Simulation summary

## AsCaPPd₂ (100) (space group #107), d_slab = 6.3 Å
WC results
remark: doubtful: it includes the strain energy of another functional's geometry
specific surface energy: 1.10 J/m2

## O₆Ta₂V (112̄0) (space group #162), d_slab = 7.7 Å
LDA+U results
remark: doubtful: it includes the strain energy of another functional's geometry
specific surface energy: 1.87 J/m2

## Co₂Cu₅ (100) (space group #71), d_slab = 4.9 Å
MS0 results
remark: doubtful: it includes the strain energy of another functional's geometry
specific surface energy: 1.85 J/m2

## AsCuFSr (100) (space group #129), d_slab = 10.2 Å
PBEsol results
specific surface energy: 0.72 J/m2

## Ca₂N₃P (001) (space group #64), d_slab = 16.8 Å
r²SCAN+D3(BJ) results
specific surface energy: 1.53 J/m2

## STe₂Zn₃ (100) (space group #44), d_slab = 12.4 Å
PBEsol results
specific surface energy: 0.33 J/m2

## AlCo₂NiPt₂ (010) (space group #12), d_slab = 7.4 Å
r²SCAN+rVV10 results
remark: doubtful: it includes the strain energy of another functional's geometry
specific surface energy: 2.38 J/m2

## Bi₂Hf₃P₂Zr (112̄0) (space group #156), d_slab = 3.8 Å
HSEsol results
remark: doubtful: it includes the strain energy of another functional's geometry
specific surface energy: 1.22 J/m2

## Au5Ag6Ga (space group Immm), (001) surface, 17.9 Å film
PBEsol results
specific surface energy: 1.14 J/m2

## Cu₂Nb (100) (space group #139), d_slab = 5.4 Å
LDA results
remark: doubtful: it includes the strain energy of another functional's geometry
specific surface energy: 2.53 J/m2

## Co₅CuTi₄ (110) (space group #123), d_slab = 8.4 Å
HSEsol results
remark: doubtful: it includes the strain energy of another functional's geometry
specific surface energy: 2.17 J/m2

## Ni₂PtRu (110) (space group #123), d_slab = 9.3 Å
r2SCAN results
specific surface energy: 2.56 J/m2

## NNiSiY (100) (space group #129), d_slab = 5.4 Å
HSE06 results
remark: doubtful: it includes the strain energy of another functional's geometry
specific surface energy: 1.78 J/m2

## NaO3 (space group Imm2), (110) surface, 13.4 Å film
r2SCAN results
remark: doubtful: the cells may differ in a second way, such as a distortion that only some of them made, so their differences needn't come from the stated change
specific surface energy: 0.15 J/m2

## Pt4Pd4Bi (space group I4/mmm), (100) surface, 8.5 Å film
r2SCAN results
specific surface energy: 1.65 J/m2

## TaW₄ (100) (space group #87), d_slab = 14.2 Å
EAM (force field) results
specific surface energy: 2.79 J/m2